[r2SCAN] Na2CaP2O7 (space group No. 2): E_f = -2.69 eV/atom
[r2SCAN+rVV10] MgCdSe2 (space group I-42d): E_f = -1.09 eV/atom
[HSE06] LiSiB (space group No. 216): E_f = -0.17 eV/atom
[r2SCAN] Pd15TcSe32 (space group No. 2): E_f = -0.29 eV/atom
[PBEsol] Ti3Cu2O (space group P4132): E_f = -1.02 eV/atom
[r2SCAN] SrCo4O8 (space group No. 166): E_f = -1.59 eV/atom
[r2SCAN] L12 ScIr3: E_f = -0.66 eV/atom
[r2SCAN] CdZr3N2 (space group No. 194): E_f = -1.33 eV/atom
[r2SCAN] Y2Sc3Pd4Si6 (space group No. 71): E_f = -0.96 eV/atom
[r2SCAN] rock-salt ZrC (space group Fm-3m): E_f = -1.00 eV/atom [measured: formation enthalpy = -44 kcal/mol, or -0.954 eV/atom (NaCl type, 298 K)]
[r2SCAN+rVV10] La4S2Cl3 (space group P-3m1): E_f = -2.38 eV/atom
[r2SCAN+rVV10] Cu2BeSnTe4 (space group No. 82): E_f = -0.23 eV/atom
[r2SCAN] L21 Cu2MnSn: E_f = 0.00 eV/atom
[r2SCAN+rVV10] Zn2AlO2N (space group Pca21): E_f = -1.70 eV/atom
[HSE06] telluronevskite (Bi3TeSe2): E_f = -0.29 eV/atom
[r2SCAN+rVV10] SrAl2Te2Se2 (space group Cccm): E_f = -1.21 eV/atom